{"compound": "PtGeSe", "space_group": "Pca21", "method": "r2SCAN+rVV10", "E_f [eV atom⁻¹]": -0.62}